According to HSE06 on r2SCAN geometries, an O atom (bonded to 1 In and 3 Zn; 2.95 Å from the defect) at an O vacancy holding one H (charge +1; as H on metal; the missing O was bonded to 3 In and 1 Zn; nearest metals Zn at 2.0 Å, In at 2.2 Å, In at 2.2 Å, In at 2.7 Å and Zn at 3.3 Å) in amorphous In-Zn-O with In:Zn = 1:1 (remark: such values missed their lab check; a learned potential made the glass) has a ¹⁷O NMR quadrupolar coupling parameter C_Q of -1.58 MHz. According to HSE, Mg and Hf co-doped wurtzite AlN (25% and 25% of cation sites, respectively) (stress-free, one quasi-random Al24Mg12Hf12N48 cell) (remark: the same calculation in r2SCAN+rVV10 missed its lab check) has a high-frequency relative permittivity ε_∞ perpendicular to c of 4.78 and an electronic dielectric constant along [0001] of 5.06. At the rev-vdW-DF2 level, Ru in place of one Ir atom 1.8 Å below the Ir(100) surface (remark: the real surface reconstructs, unlike this one) shows a Δz of Ru from the topmost clean-surface atoms (positive outward) of -1.81 Å, a shift of Ru from its lattice site of 0.01 Å, a shortest d(Ru–Ir) of 2.64 Å, a partial charge on Ru from Bader analysis of 0.38 e and a largest atomic displacement in the host lattice of 0.01 Å. According to r2SCAN+rVV10, the reaction Si-O + H2O → Si-OH + H-O of one molecule with one Si-O bond in SiO2 (amorphous, Si:OH = 6:1, model formula Si36O75H6) (at one 1.64 Å bond picked for a low transition state, with the attacked Si bonded to 4 O, and the leaving O to 2 Si at an angle of 120° to the bond, before the molecule comes) (remark: the glass is a bond-switching model) has a Bader charge on Si at the site of attack of 3.26 e and an atoms-in-molecules (AIM) net charge of the leaving oxygen of -1.62 e. At the PBE0-D3(BJ) level, the gas-phase reaction HiPr-amd → CH3CH(CH3)NHC(CH3)N + CH3CHCH3 (HiPr-amd: N,N'-diisopropylacetamidine) (remark: not checked against measurements) shows a molar enthalpy of reaction at 298 K of 308.4 kJ mol⁻¹ and a reaction entropy at 298 K and 1 bar of 206 J/(mol K). At the rev-vdW-DF2 level, atomic Al adsorbed on Al-terminated RuAl(100) precovered with 20.5 O per nm² (1.07 nm² cell) (remark: the surface itself rearranges; an adsorbed state may be short-lived; the layer has a lower arrangement that the search missed; may include a further rebuilding of the surface) shows a net adsorbate charge (Bader partitioning of the electron density) of 2.46 e, an adsorption-induced work function change of -1.26 eV and a highest harmonic vibrational frequency of the adsorbate of 513 cm⁻¹. According to LAK on r2SCAN geometries, an O atom (bonded to 2 In, 1 Ga and 1 Zn; 2.96 Å from the defect) at an O vacancy holding two H (charge +2; as one H on metal and a hydroxyl; the missing O was bonded to 4 In; nearest metals In at 2.0 Å, In at 2.2 Å, In at 2.3 Å, In at 2.5 Å and Ga at 3.5 Å) in amorphous multicomponent oxide with In, Ga and Zn cations in a mole ratio of 3:1:2 (remark: such values missed their lab check; a learned potential made the glass; includes a lasting rearrangement of the glass) has a ¹⁷O NMR quadrupolar coupling parameter C_Q of 2.62 MHz. At the HSE06 on r2SCAN geometries level, an O atom (bonded to 3 Ga; 3.26 Å from the defect) at interstitial H (charge -1; as H on metal; nearest metals Zn at 1.6 Å, In at 2.2 Å, Ga at 2.2 Å, Ga at 3.3 Å and Zn at 3.6 Å) in amorphous multicomponent oxide with In, Ga and Zn cations in a mole ratio of 1:2:1 (remark: such values missed their lab check; a learned potential made the glass; usually not the lowest form at this charge; includes a lasting rearrangement of the glass) shows a ¹⁷O NMR quadrupolar coupling parameter C_Q of 4.52 MHz. At the r2SCAN with semicore states level, an O atom (bonded to 1 In and 3 Zn at 2.00 to 2.08 Å) in amorphous multicomponent oxide with In, Ga and Zn cations in a mole ratio of 4:2:3 (defect-free, quenched sample 5) (remark: such values missed their lab check; a learned potential made the glass) shows a ¹⁷O NMR quadrupolar coupling parameter C_Q of -2.01 MHz. At the ωB97M-V//ωB97X-D3(BJ) level, the gas-phase protolysis Ir(C2H4)2Cp + HCOOH → Ir(C2H4)2(HCOO) + CpH shows a κ_Eck at 100 °C for the highest-lying TS of 4.3, a κ_Eck at 200 °C for the highest-lying TS of 2.5, a κ_Eck at 300 °C for the highest-lying TS of 1.9 and a κ_Eck at 400 °C for the highest-lying TS of 1.6. According to r²SCAN, Mg and Si co-doped wurtzite AlN (25% and 25% of cation sites, respectively) (stress-free, one quasi-random Al24Mg12Si12N48 cell) has a c-axis longitudinal speed of sound under open-circuit conditions of 10.62 km/s. At the r2SCAN+rVV10 level, the reaction AlCl3(g) → AlCl2* + Cl* (dissociative adsorption; AlCl2 goes to the N rest atom and Cl to the Ga adatom) at an adatom and the nearest rest atom (bare Ga and bare N) on GaN(000-1)-(2×2)-Ga_ad, clean surface (1.05 nm² cell) (remark: not checked against measurements) shows a precursor-state adsorption energy before reaction (negative = bound) of -4.48 eV and a reaction energy from separated reactants to product of -4.89 eV. According to PBEsol ΔSCF on r2SCAN+rVV10 geometries, a surface N atom (bonded to H and Si, and to O of the adsorbate; 0.6 Å below the adsorbate-free surface's top heavy atom) beside adsorbed atomic O on amorphous Si3N4 surface with 4.3 NH2 and 4.3 NH groups per nm² (coverage 0.86 per nm²) (remark: its lab check passed, but had no case like this; one small patch, and a learned potential made the glass; the surface is metastable, as it has a lower form; a bond of the surface opens; less sure, as electrons probably drifted into a level that the hole pulls down) has a N 1s binding energy (referenced to the vacuum level of the adsorbate-free surface, calibrated to one measured line) of 403.24 eV and an E_B(N 1s) − E_B(substrate N 1s) of 2.08 eV. According to r²SCAN, an O atom (bonded to 1 In, 1 Ga and 2 Zn; 2.69 Å from the defect) at an O vacancy holding two H (charge +2; as one H on metal and a hydroxyl; the missing O was bonded to 1 In and 2 Ga; nearest metals Ga at 1.7 Å, In at 2.2 Å, Ga at 2.5 Å, Zn at 3.0 Å and Ga at 3.5 Å) in a-InGaZnO4 (low density, 5.53 g/cc) (remark: not checked against measurements; a learned potential made the glass; without the cell's charged background, about 0.2 eV higher per unit of positive charge; with the core hole its sign may differ) has an O 1s binding energy shift without final-state effects, relative to the O average in the defect-free film of 0.52 eV and an initial-state O 1s core-level shift (CLS) from the same atom's binding energy in the pristine structure of 0.24 eV. At the RPBE//r2SCAN+rVV10 level, the reaction Zn(OCH3)* + F* + Si(CH3)3(OCH3)(g) → Zn(OCH3)2* + SiF(CH3)3(g) at a top Zn atom (originally bonded to 5 F) on ZnF2(110) (1.65 nm² cell) (remark: not checked against measurements) shows a ligand uptake energy (negative = exothermic) of -0.13 eV. At the LAK + Boltzmann transport with a constant mean free path level, HfOs (space group Pm-3m, cubic) (r2SCAN structure) (remark: not checked against measurements) shows a transverse ordinary magnetoresistance Δρ/ρ_0 (three-axis mean, B × mean free path = 100 T·nm) of 1.7 %, a transverse ordinary magnetoresistance Δρ/ρ_0 (three-axis mean, B × mean free path = 1000 T·nm) of 73 %, a longitudinal orbital magnetoresistance Δρ/ρ at Bℓ = 100 T nm, averaged over three axes of 0.23 % and a longitudinal orbital magnetoresistance Δρ/ρ at Bℓ = 1000 T nm, averaged over three axes of 2.5 %.